Simulation summary

La4SiTe3 (I4/mmm) | r2SCAN+rVV10 | ΔEf -1.6 eV atom⁻¹
SrCoRuO6 (P312) | r2SCAN+U shifted to the HSE06 gap | refractive index in the long-wavelength limit 3.01 | high-frequency dielectric constant 9.05 | refractive index n (λ = 589 nm) 2.27 | birefringence Δn at long wavelengths 0.670 | Δn(589 nm) 0.335 | direct optical absorption onset E_onset at 1 μm⁻¹ 1.49 eV
SrRhC2 (Amm2) | r²SCAN | 11 component of the elastic stiffness tensor in Voigt notation 134 GPa | 12 component of the elastic stiffness tensor in Voigt notation 36.1 GPa | 13 component of the elastic stiffness tensor in Voigt notation 55.7 GPa | 22 component of the elastic stiffness tensor in Voigt notation 308 GPa | 23 component of the elastic stiffness tensor in Voigt notation 125 GPa | 33 component of the elastic stiffness tensor in Voigt notation 232 GPa
HfMoSi (Pnma) | r²SCAN | real part ε1 of the complex permittivity for 633 nm light 7.9 | imaginary part of the dielectric constant at a wavelength of 633 nm 22
FePd3Au2 (Cmmm) | r²SCAN | average Bader volume of Fe 10.6 Å³ | average Bader volume of Pd 15.7 Å³ | average Bader volume of Au 17.6 Å³
Mg3Ag7Zn2 (I4/mmm) | r²SCAN | bandwidth of hyperbolic dispersion 0.00 eV | mean ε2 over 800–2500 nm (interband only, no Drude term) 14
La4Mg (R-3m) | r²SCAN | free-carrier plasma energy without interband screening 3.18 eV | unscreened plasma energy (minimum over polarisation directions) 3.12 eV | lowest plasmon frequency 10.02 eV | −ε1/ε2 at 633 nm 0.74 | solar energy absorption of an opaque layer 30 % | VLT (10 nm film) 21 %
HfNiP (Pnma) | r²SCAN | mean ε2 over 800–2500 nm (interband only, no Drude term) 26
C7H7CuINO2 (P21/c) | r2SCAN+rVV10 | 46 component of the elastic stiffness tensor in Voigt notation -1.2 GPa
TiVCAs (P-6m2) | r²SCAN | Ti 3d PDOS at EF (states/eV/Ti atom) 0.46 | V 3d PDOS at EF (states/eV/V atom) 0.62 | C 2p PDOS at EF (states/eV/C atom) 0.042 | As 4s PDOS at EF (states/eV/As atom) 0.011 | As 4p PDOS at EF (states/eV/As atom) 0.17
MgHf3Pd12 (P4/mmm) | r²SCAN | Fermi-level density of states 0.29 per eV per atom
LiTlPbCl4 (P21/m) | r2SCAN+rVV10 | nearest-neighbour Li–Cl distance 2.29 angstrom | nearest-neighbour Pb–Cl distance 2.90 angstrom | nearest-neighbour Tl–Cl distance 3.09 angstrom